Computed values

rev-vdW-DF2 gives the reaction Ru(tmm)(CO)3* → Ru(CH2C(CH)CH2)(CO)3* + H* on Ru(0001) precovered with 3.8 NH per nm² (1.59 nm² cell, tmm: trimethylenemethane) a stretched C-H bond length in the TS geometry (bond breaking) of 1.57 angstrom, a transition-state imaginary-mode wavenumber with immobile slab atoms, sign dropped of 786 cm-1, a transition-state net Bader charge of the adsorbate of -1.20 e and a zero-point energy correction to the forward activation energy of -0.15 eV. rev-vdW-DF2 predicts that the O*-assisted conversion of Ir(acac)2* to Ir(CH₃C(O)CC(CH₃)O)(acac)* + OH* on Ir(111) (acac: acetylacetonate) (remark: the barrier may be too low, as DFT didn't follow the whole path) has a stretched C-H bond length in the TS geometry (bond breaking) of 1.62 angstrom, a TS H···O distance (bond formation) of 1.07 angstrom, a transition-state imaginary-mode wavenumber with immobile slab atoms, sign dropped of 194 cm-1, a transition-state net Bader charge of the adsorbate of -0.98 e and a zero-point energy correction to the forward activation energy of -0.15 eV. rev-vdW-DF2 predicts that the dissociation of adsorbed CH₃OH into adsorbed CH₂OH and H on Mo(110) with 2.3 preadsorbed Cp ligands per nm² (supercell area of 1.75 nm²) has a stretched C-H bond length in the TS geometry (bond breaking) of 1.45 angstrom, a transition-state imaginary-mode wavenumber with immobile slab atoms, sign dropped of 1081 cm-1, a transition-state net Bader charge of the adsorbate of -0.43 e and a zero-point energy correction to the forward activation energy of -0.18 eV. rev-vdW-DF2 predicts that the decomposition of surface-bound CH₂CH to surface-bound C₂H₂ and hydrogen adatom on Rh(211) has a stretched C-H bond length in the TS geometry (bond breaking) of 1.51 angstrom, a transition-state imaginary-mode wavenumber with immobile slab atoms, sign dropped of 795 cm-1, a transition-state net Bader charge of the adsorbate of -0.40 e and a zero-point energy correction to the forward activation energy of -0.19 eV.